Simulation summary

Q: What does r2SCAN give for NaSb(SO4)2 (space group C2/m, monoclinic)?
A: The field gradient Vzz (Na) is -1.10 ×10²¹ V/m², the field gradient's asymmetry (Na) is 0.38, the quadrupole coupling size (Na) is 2.76 MHz, the highest NQR line (Na) is 1.41 MHz, the field gradient Vzz (Sb) is 2.44 ×10²¹ V/m² and the field gradient's asymmetry (Sb) is 0.28.

Task: estimate the r2SCAN result for BaGa2Sn4 (space group Cmmm, orthorhombic).
Answer: field gradient Vzz (Ba) 4.18 ×10²¹ V/m², field gradient's asymmetry (Ba) 0.82, quadrupole coupling size (Ba) 23.8 MHz, highest NQR line (Ba) 13.2 MHz, field gradient Vzz (Ga) 3.44 ×10²¹ V/m² and field gradient's asymmetry (Ga) 0.72

Q: What does r2SCAN+rVV10 give for Rb2Au2SnS4 (space group P-1, triclinic)?
A: The field gradient Vzz (Sn) is -4.39 ×10²¹ V/m² and the field gradient's asymmetry (Sn) is 0.73.

Task: estimate the r2SCAN result for Ti2VRh5 (space group Pbam).
Answer: field gradient Vzz (Ti) -0.92 ×10²¹ V/m², field gradient's asymmetry (Ti) 0.74, quadrupole coupling size (Ti) 5.49 MHz, highest NQR line (Ti) 1.11 MHz, field gradient Vzz (V) 2.62 ×10²¹ V/m² and field gradient's asymmetry (V) 0.62

Task: estimate the r2SCAN+U result for SrYCoO4 (space group Aem2, orthorhombic).
Answer: field gradient Vzz (Co) 1.03 ×10²¹ V/m², field gradient's asymmetry (Co) 0.17, quadrupole coupling size (Co) 10.5 MHz and highest NQR line (Co) 2.24 MHz

Task: estimate the r2SCAN+rVV10 result for Rb4TlNp3Se8 (space group R-3m, rhombohedral).
Answer: field gradient Vzz (Tl) 3.05 ×10²¹ V/m² and field gradient's asymmetry (Tl) 0.00

Q: What does r2SCAN+rVV10 give for C11H12Cl3NO3 (space group P-1, triclinic)?
A: The field gradient Vzz (N) is -7.80 ×10²¹ V/m², the field gradient's asymmetry (N) is 0.45, the quadrupole coupling size (N) is 3.86 MHz and the highest NQR line (N) is 3.33 MHz.

Task: estimate the r2SCAN result for YCu8Zn4 (space group I4/mmm, tetragonal).
Answer: field gradient Vzz (Y) 2.05 ×10²¹ V/m², field gradient's asymmetry (Y) 0.00, field gradient Vzz (Zn) -2.16 ×10²¹ V/m², field gradient's asymmetry (Zn) 0.01, quadrupole coupling size (Zn) 6.37 MHz and highest NQR line (Zn) 1.91 MHz

Task: estimate the r2SCAN result for TlInW2O8 (space group C2/c, monoclinic).
Answer: field gradient Vzz (Tl) 2.63 ×10²¹ V/m², field gradient's asymmetry (Tl) 0.82, field gradient Vzz (In) 7.71 ×10²¹ V/m², field gradient's asymmetry (In) 0.25, quadrupole coupling size (In) 144 MHz and highest NQR line (In) 23.9 MHz

Task: estimate the r2SCAN result for NiPS (space group P2_13, cubic).
Answer: field gradient Vzz (Ni) -1.73 ×10²¹ V/m², field gradient's asymmetry (Ni) 0.00, quadrupole coupling size (Ni) 6.76 MHz, highest NQR line (Ni) 3.38 MHz, field gradient Vzz (P) 6.80 ×10²¹ V/m² and field gradient's asymmetry (P) 0.00

Q: What does r2SCAN give for Au4In3Sb (space group Pmm2)?
A: The field gradient Vzz (Sb) is -5.27 ×10²¹ V/m², the field gradient's asymmetry (Sb) is 0.69, the quadrupole coupling size (Sb) is 69.2 MHz and the highest NQR line (Sb) is 19.3 MHz.

Task: estimate the r2SCAN result for MoFe4Pt (space group F-43m, cubic).
Answer: field gradient Vzz (Mo) 0.00 ×10²¹ V/m², field gradient Vzz (Fe) -7.22 ×10²¹ V/m², field gradient's asymmetry (Fe) 0.00 and field gradient Vzz (Pt) 0.00 ×10²¹ V/m²